Simulation summary

Formula  Space group  System  Method  Remark  Result
aqueous conversion of [Mn(C3H2O4)(H2O)4] (octahedral, sextet, ligand bound by 2 carboxyl O) to [Mn(C3H2O4)(H2O)5] (octahedral, sextet, ligand bound by 1 carboxyl O)  -  balanced by liquid water; ligand, in any protonation state: malonate  r2SCAN-D4/SMD//B3LYP-D4 with no outer waters  not checked against measurements  standard free energy change ΔG° at 25 °C 16.2 kJ mol⁻¹
Si-Si bond oxidation by HOCl in water (silicon cluster model Si(OH)3-SiH3)  -  3 additional explicit water molecules, 1 M etchant, stepwise oxidation, alternative to the lowest pathway found  ωB97M-V/SMD//B3LYP-D4  this method missed its lab check  Gibbs free energy of activation ΔG‡ at 25 °C for the greatest climb from the reactants or any previously reached minimum 79.6 kJ mol⁻¹
Al  Fm-3m  free-standing 1.83 nm thick (110) film, 13 atomic layers, 300 K, current along [1-10]  r²SCAN  not checked against measurements  conductance per unit width in the ballistic limit (Fermi energy shifted by -0.2 eV) 28.7 G₀/nm; conductance per unit width in the ballistic limit (Fermi energy shifted by -0.1 eV) 30.4 G₀/nm; conductance per unit width in the ballistic limit (Fermi energy shifted by +0.1 eV) 31.8 G₀/nm; conductance per unit width in the ballistic limit (Fermi energy shifted by +0.2 eV) 32.1 G₀/nm
amorphous gallium zinc oxide with an atomic Ga:Zn ratio of 1:1  -  Zn atom (neighbours O at 1.94, 2.00, 2.04 and 2.44 Å; nearest metal Ga at 2.65 Å; 2.19 Å from the defect) at an O vacancy (charge +1; the missing O was bonded to 1 Ga and 2 Zn; nearest metals Ga at 1.5 Å, Zn at 2.1 Å, Zn at 2.2 Å, Ga at 2.9 Å and Ga at 3.2 Å)  r²SCAN  not checked against measurements; a learned potential made the glass; the isotropic part lacks core polarization; this form is never the stable one in HSE06  contact hyperfine coupling to the Zn-67 nucleus 226 MHz; ⁶⁷Zn hyperfine tensor eigenvalue closest to zero 216 MHz; principal ⁶⁷Zn hyperfine coupling constant of intermediate magnitude 220 MHz; ⁶⁷Zn HFC tensor principal value of greatest magnitude 242 MHz
gas-phase dissociation NiCl2(thf)⁻ → NiCl(thf) + Cl⁻  -  thf: tetrahydrofuran  ωB97M-V//ωB97X-D3(BJ)  not checked against measurements  dissociation energy (T = 0 K) 1.86 eV
wet-etch step in which aqueous H3O⁺ breaks the Si-F bond of SiH2(SiH3)-F (a model cluster for silicon previously etched with a halogen) by acid hydrolysis  -  3 extra explicit H2O, [etchant] = 1 M, associative pathway  ωB97M-V/SMD//B3LYP-D4  this method missed its lab check; the change with temperature is unreliable; probably too high, as the hydronium must stay beside the bond  Gibbs free energy of activation ΔG‡ at 80 °C for the greatest climb from the reactants or any previously reached minimum 81.5 kJ mol⁻¹; base-10 logarithm of the per-bond Eyring rate in s⁻¹ at 80 °C and an etchant concentration of 1 mol L⁻¹ 0.8; Gibbs free energy of activation ΔG‡ at 160 °C for the greatest climb from the reactants or any previously reached minimum 94.7 kJ mol⁻¹; base-10 logarithm of the per-bond Eyring rate in s⁻¹ at 160 °C and an etchant concentration of 1 mol L⁻¹ 1.5
a 3-atom Rh cluster on bare Si(100), with buckled dimers (p(2×2))  -  lowest form found, including any reaction with the surface  rev-vdW-DF2  the same calculation in r2SCAN+rVV10 missed its lab check; an atom lies within the surface; it reacts with the surface, and a lower structure may well be missing  E_b = [n E_adatom/slab − E_cluster/slab − (n − 1) E_slab]/n 0.76 eV; formation energy per metal atom (reference: bulk metal) -0.23 eV; per-atom atomization energy of the supported cluster, to free atoms and the bare surface 6.34 eV
SiOCH model surface of methylated a-SiO2 (2.8 Si-CH3/nm², 1.4 OH/nm²)  -  reaction Si(nBu)(OH)3 → C4H11O3Si* + H* (by O-H scission, opening one of the surface's Si-O bonds; Si(nBu)(OH)3 = butyltrihydroxysilane), lateral cell area: 1.45 nm²  rev-vdW-DF2//r2SCAN+rVV10  r2SCAN+rVV10 missed its lab check on barriers; one patch of a glass that a learned potential made; the slab may have a lower form  E_a from the adsorbed state 0.99 eV; transition-state energy relative to the separated reactants -0.07 eV
amorphous phase of W80P20  -  amorphized by a melt-quench cycle  GGA-PBEsol  a learned potential made the glass  typical distance from P to the nearest atom of the same element 3.18 Å; P-to-closest-W separation (typ.) 2.39 Å; typical distance from W to the nearest atom of the same element 2.63 Å
N(CH3)2 adsorbed on Ir(111) precovered with 9.7 F per nm²  -  1.03 nm² cell  rev-vdW-DF2  this method missed its lab check on clean surfaces  formation energy w.r.t. CH4(g) + NH3(g) + H2(g) 0.22 eV; adsorption energy difference from the bare surface (positive if weaker) -0.95 eV
gaseous PCl2(OEt)  -  name: dichloro(ethoxy)phosphine  ωB97M-V//ωB97X-D3(BJ)  -  proportion of P 3p character in the extra electron's orbital in the optimised anion structure 69 %; proportion of Cl 3p character in the extra electron's orbital in the optimised anion structure 21 %; proportion of O 2p character in the extra electron's orbital in the optimised anion structure 4 %; r_rms (added-electron orbital, anion at its optimized geometry) 1.8 Å
polar o-ZrO2 with 6.25% of the cations replaced by Ce  -  polar-phase (111) in-plane lattice, ε_∥ = +3%, this phase in its lowest-energy epitaxial orientation, single quasirandom Zr30Ce2O64 supercell  r²SCAN  not checked against measurements  shortest cell edge in the pseudocubic setting 5.169 Å; intermediate pseudocubic lattice constant 5.170 Å; maximum pseudocubic lattice parameter 5.374 Å
[MoO3(C2O4)(H2O)]²⁻ anion in water  -  octahedral, singlet, ligand bound by 2 carboxyl O; ligand, in any protonation state: oxalate  ωB97M-V/SMD//B3LYP-D4 with 12 explicit outer waters  -  net IAO charge on the outer-sphere waters -0.33 e
bare WC(0001), ending in W  -  -  r2SCAN+rVV10  -  work function φ 5.2 eV
TiN(111), with a full layer of NH in the places of the next N  -  etch step *Ti + *NH2 + HF(g) → *Ti-F + NH3(g) (HF turning NH2 into NH3; once the site has reacted with 1 HF), lateral cell area of 0.93 nm²  r2SCAN+rVV10  not checked against measurements; a better way to the gas may need less  E_des of the gaseous product 1.07 eV
sinoite (N2OSi2)  -  zinc-on-silicon substitution, total magnetic moment 2 μB for q = 0 and 1 μB for q = -1, metastable configuration at q = -1  DD-r2SCAN  such values missed their lab check  E(q = 0, R_eq of q = -1) − E(q = 0, R_eq of q = 0) 1.00 eV; S (q = 0, from the q = -1 geometry) 16; effective phonon frequency ħΩ for charge state 0 in the 0/-1 configuration coordinate diagram 54 meV; E(q = -1, R_eq of q = 0) − E(q = -1, R_eq of q = -1) 1.09 eV; S (q = -1, from the q = 0 geometry) 16; effective phonon frequency ħΩ for charge state -1 in the 0/-1 configuration coordinate diagram 60 meV
gaseous Si(iBu)(NMe2)3  -  -  PBE0-D3(BJ)  -  d_Si-C (central atom-ligand bond) 1.878 Å; d_Si-N (central atom-ligand bond) 1.729 Å; IAO charge on the central Si 1.40 e; QTAIM atomic charge q(Si) at the central atom 3.07 e
amorphous InGaZnO_x (In/Ga/Zn molar ratio 10/1/1)  -  H atom (of a hydroxyl; nearest O at 0.984 and 1.88 Å; its O has In at 2.24 Å (which has 6 O), In at 2.32 Å (3 O), In at 2.38 Å (6 O)) at interstitial H (charge -1; as a hydroxyl; nearest metals In at 2.4 Å, In at 2.5 Å, In at 2.6 Å, In at 2.9 Å and In at 3.1 Å)  LAK on r2SCAN geometries  such values missed their lab check, which had only other elements; a learned potential made the glass; it may ionize in a larger cell; metals trap two of the electrons, and in HSE06 such forms are almost never as stable as charge +1  quadrupolar coupling C_Q(²H) 0.243 MHz; EFG asymmetry parameter η 0.04
the gas-phase dissociation SiFCl → SiF + Cl  -  -  ωB97M-V//ωB97X-D3(BJ)  not checked against measurements  bond cleavage energy at 0 K 4.74 eV
AsCu2  P4/nmm  r2SCAN-optimized geometry  LAK + Boltzmann transport with a constant mean free path  the same calculation in r2SCAN missed its lab check  low-field ordinary Hall constant at 295 K for a field applied along the a direction (positive if hole-like) 0.408 ×10⁻¹⁰ m³/C; low-field ordinary Hall coefficient R_H at 295 K for B ∥ c 1.61 ×10⁻¹⁰ m³/C; ordinary Hall coefficient R_0 in the weak-field limit at 295 K, averaged over directions (negative for electron-like carriers) 0.808 ×10⁻¹⁰ m³/C
hydrolytic Si–C scission aided by NH3(aq) in the Si(OH)3-CH3 cluster representing a low-k SiCOH dielectric  -  3 extra explicit H2O, [etchant] = 1 M, associative pathway  ωB97M-V/C-PCM//B3LYP-D4  this method missed its lab check  Gibbs free energy of activation ΔG‡ at 25 °C for the greatest climb from the reactants or any previously reached minimum 160.6 kJ mol⁻¹; base-10 logarithm of the per-bond Eyring rate in s⁻¹ at 25 °C and an etchant concentration of 1 mol L⁻¹ -15.3
amorphous In-Ga-Zn oxide (In:Ga:Zn = 2:1:2)  -  O atom (bonded to 2 In, 1 Ga and 1 Zn; 3.05 Å from the defect) at an O vacancy holding two H (charge 0; as two H on metals; the missing O was bonded to 3 In and 1 Ga; nearest metals Ga at 1.9 Å, In at 2.3 Å, In at 2.6 Å, In at 2.6 Å and Ga at 3.3 Å)  r²SCAN  not checked against measurements; a learned potential made the glass; with the core hole its sign may differ  O 1s binding energy shift in the initial-state approximation, relative to the O mean in the pristine film 0.53 eV; defect-induced initial-state shift in the O 1s binding energy of the same atom 0.12 eV
the reaction (CH3)3CN* → CH3C(CH2)(CH3)N* + H* on Si-terminated tetragonal MoSi2(112) precovered with 7.3 N per nm²  -  1.24 nm² cell  RPBE//rev-vdW-DF2  the surface itself rearranges; the layer rearranges into a higher form than its reference, and a lower one may exist; the layer has a lower arrangement that the search missed; may include a further rebuilding of the surface  reverse barrier referenced to the products adsorbed separately 2.18 eV
SiH2Cl2 on Si-terminated Mo3Si(110)  -  -  rev-vdW-DF2  this method missed its lab check; some starts fell apart, so it may be short-lived  chemisorption or physisorption energy (negative if bound) -1.57 eV; formation energy w.r.t. HCl(g) + SiH4(g) + H2(g) -3.16 eV
decomposition of adsorbed CH3C(O)2CHC(CH3)O to adsorbed CH3C(CH)O and adsorbed CH3C(O)O on the Co(0001) surface  -  -  optB88-vdW//rev-vdW-DF2  the same calculation in rev-vdW-DF2 missed its lab check  E_TS − E_IS, with the adsorbed reactant as initial state 0.41 eV
Ti2InN  P63/mmc  r2SCAN structure  LAK  -  a-axis ρ₀λ figure of merit in the constant-mean-free-path approximation 16.6 ×10⁻¹⁶ Ω m²; product of bulk resistivity and electron mean free path for current along c, with constant mean free path 14.1 ×10⁻¹⁶ Ω m²; resistivity × mean free path (constant MFP, based on direction-averaged conductivity) 15.7 ×10⁻¹⁶ Ω m²
reaction Al(CH3CH(CH2)CH3)2(iPr-amd)* → Al(CH3CH(CH2)CH3)2* + iPr-amd* on Al/Co-terminated CoAl(110)  -  iPr-amd: N,N'-diisopropylacetamidinate  harmonic transition-state theory on RPBE//rev-vdW-DF2  -  lg(k_rev/s⁻¹) at 300 °C, site-normalised, unit coverages 4.6; log10 of the probability of reaction per surface impingement from the gas at 300 °C -26.0
monoclinic ZrO2, space group P21/c, doped with lanthanum (6.25% of cation sites) and containing 1.56% compensating oxygen vacancies  -  fully relaxed, single Zr30La2O63 SQS  r2SCAN+rVV10  -  mean static relative permittivity at constant strain 20.6; minimum principal value of the static relative permittivity tensor at fixed strain 17.1; middle eigenvalue of the static dielectric tensor at fixed strain 21.8; maximum principal value of the clamped static dielectric tensor (constant strain) 23.0
SiGe (F-43m) with Al replacing 3.7% of the Ge atoms (8.7×10²⁰ cm⁻³)  -  ordered-alloy model without spin-orbit coupling, periodic arrangement of neutral dopant atoms, undoped bulk r2SCAN cell dimensions  TASK on r2SCAN geometries  not checked against measurements  E_VBM − E_F (pristine host, rigid bands, equal hole concentration) 0.364 eV; D(E_F) for rigid bands of the pure host at matched hole density 3.9e+21 per eV per cm³
amorphous InGaZnO4  -  In atom (bonded to 5 O; to 6 O without the defect; 2.34 Å from the defect) at an O vacancy holding one H (charge +1; as H on metal; the missing O was bonded to 3 In and 1 Ga; nearest metals In at 2.1 Å, In at 2.2 Å, Ga at 2.3 Å, In at 2.3 Å and Ga at 3.3 Å)  LAK on r2SCAN geometries  such values missed their lab check, which had only other elements; a learned potential made the glass  QCC C_Q for In-115 -148 MHz
single Ru adatom at a type-A step edge (square microfacet) of Ru(0001) with every third edge atom replaced by Zn  -  -  transition-state theory on RPBE with PBEsol's prefactor  the same calculation in r2SCAN+rVV10 missed its lab check on barriers; the adatom is metastable, as it's lower once it enters or rearranges the surface; the added element's arrangement is assumed; the prefactor is assumed, and may be tenfold off  exchange rate per path for step descent at 25 °C 15000 s⁻¹; exchange rate per path for step descent at 100 °C 720000 s⁻¹; exchange rate per path for step descent at 250 °C 5.8e+07 s⁻¹; exchange rate per path for step descent at 400 °C 6.7e+08 s⁻¹
the gas-phase dissociation SeH(OiPr)⁻ → SeH⁻ + OiPr  -  -  ωB97M-V//ωB97X-D3(BJ)  not checked against measurements  dissociation energy (T = 0 K) 0.68 eV